Relaxed structures from a DFT study of Ag at the Σ7 (321)[-111] symmetric tilt grain boundary in fcc Ir

They can include metastable forms and reference structures, such as a clean host or a free molecule. Learned potentials proposed many of the starting structures, and made any amorphous part.

A bicrystal and its third vector (AgIr143), relaxed in r2SCAN:
144
Lattice="8.8796 -4.153 0.0147 2.2199 8.3061 -0.0056 0.03 -0.0249 25.2649" pbc="T T T"
Ir 6.041 -2.512 0.541
Ir 3.822 1.64 0.541
Ir 1.603 5.791 0.537
Ir 3.995 -0.873 0.892
Ir 1.771 3.274 0.891
Ir 8.435 3.279 0.886
Ir 1.641 0.378 1.412
Ir 8.3 0.38 1.419
Ir 6.083 4.53 1.406
Ir 8.292 -2.224 1.973
Ir 6.072 1.927 1.958
Ir 3.853 6.081 1.961
Ir 6.107 -0.74 2.481
Ir 3.885 3.413 2.479
Ir 10.546 3.411 2.487
Ir 3.876 0.734 2.982
Ir 1.656 4.885 2.977
Ir 8.315 4.887 2.974
Ir 1.655 2.221 3.478
Ir 8.313 2.217 3.477
Ir 6.095 6.372 3.476
Ir 1.665 -0.442 4.004
Ir 8.325 -0.44 4.01
Ir 6.102 3.712 3.999
Ir 8.321 -3.113 4.507
Ir 6.098 1.038 4.511
Ir 3.878 5.192 4.505
Ir 6.107 -1.633 5.05
Ir 3.888 2.518 5.052
Ir 10.547 2.525 5.061
Ir 8.323 3.997 5.543
Ir 3.886 -0.157 5.555
Ir 1.667 3.996 5.554
Ir 1.657 1.333 6.045
Ir 8.314 1.333 6.047
Ir 6.093 5.482 6.037
Ir 8.33 -1.323 6.6
Ir 6.112 2.825 6.583
Ir 3.895 6.978 6.584
Ir 6.105 0.165 7.078
Ir 3.884 4.313 7.071
Ir 10.54 4.316 7.061
Ir 6.101 -2.507 7.576
Ir 3.879 1.64 7.58
Ir 1.663 5.795 7.57
Ir 3.871 -1.043 8.113
Ir 1.658 3.123 8.126
Ir 8.326 3.122 8.101
Ir 1.661 0.447 8.628
Ir 8.313 0.46 8.614
Ir 6.101 4.596 8.619
Ir 8.325 -2.229 9.13
Ir 3.893 6.089 9.148
Ir 6.122 1.932 9.161
Ir 6.072 -0.738 9.635
Ir 3.894 3.419 9.66
Ir 10.554 3.429 9.661
Ir 3.872 0.744 10.143
Ir 1.689 4.92 10.12
Ir 8.329 4.908 10.139
Ir 8.36 2.29 10.649
Ir 1.703 2.212 10.659
Ir 6.127 6.369 10.665
Ir 1.707 -0.38 11.248
Ir 6.138 3.761 11.239
Ag 8.388 -0.319 11.321
Ir 8.238 -3.245 11.744
Ir 3.77 5.022 11.748
Ir 5.943 0.858 11.769
Ir 6.162 -1.667 12.091
Ir 3.95 2.509 12.099
Ir 10.618 2.528 12.089
Ir 0.701 2.455 13.2
Ir 7.338 2.454 13.154
Ir 5.1 6.627 13.171
Ir 7.154 4.978 13.527
Ir 2.741 0.836 13.551
Ir 9.469 0.93 13.675
Ir 5.069 -0.424 14.064
Ir 2.859 3.739 14.058
Ir 9.504 3.723 14.056
Ir 7.312 -1.97 14.592
Ir 5.086 2.178 14.596
Ir 2.857 6.338 14.591
Ir 0.618 0.693 15.129
Ir 7.284 0.692 15.105
Ir 5.056 4.854 15.124
Ir 2.845 -0.784 15.63
Ir 7.273 3.377 15.613
Ir 9.5 -0.788 15.653
Ir 5.066 -2.267 16.122
Ir 2.846 1.884 16.128
Ir 9.497 1.884 16.173
Ir 9.495 4.55 16.643
Ir 5.063 0.395 16.655
Ir 2.84 4.544 16.653
Ir 5.058 3.062 17.147
Ir 2.841 7.221 17.148
Ir 7.279 -1.088 17.159
Ir 0.611 1.583 17.701
Ir 7.269 1.587 17.692
Ir 5.05 5.74 17.694
Ir 2.834 0.108 18.204
Ir 9.493 0.111 18.224
Ir 7.273 4.263 18.194
Ir 5.067 -1.379 18.688
Ir 2.846 2.773 18.686
Ir 9.504 2.776 18.684
Ir 7.268 -2.876 19.235
Ir 5.048 1.277 19.234
Ir 2.831 5.432 19.233
Ir 0.619 -0.213 19.721
Ir 7.278 -0.211 19.728
Ir 5.059 3.943 19.712
Ir 9.503 -1.689 20.238
Ir 7.283 2.467 20.22
Ir 5.063 6.618 20.222
Ir 2.835 0.985 20.765
Ir 9.495 0.987 20.775
Ir 7.275 5.139 20.756
Ir 5.059 -0.494 21.271
Ir 2.841 3.657 21.269
Ir 9.5 3.662 21.274
Ir 7.268 -1.986 21.798
Ir 5.049 2.167 21.798
Ir 2.829 6.32 21.794
Ir 0.611 0.68 22.29
Ir 7.269 0.683 22.29
Ir 5.048 4.832 22.291
Ir 2.84 -0.793 22.799
Ir 9.501 -0.794 22.807
Ir 7.28 3.36 22.791
Ir 5.026 -2.276 23.309
Ir 2.806 1.875 23.31
Ir 9.466 1.877 23.322
Ir 5.035 0.325 23.869
Ir 2.815 4.476 23.865
Ir 9.471 4.48 23.865
Ir 7.39 -0.928 24.391
Ir 5.171 3.228 24.384
Ir 2.947 7.376 24.377
Ir 0.556 1.586 24.729
Ir 7.216 1.588 24.728
Ir 4.996 5.743 24.73
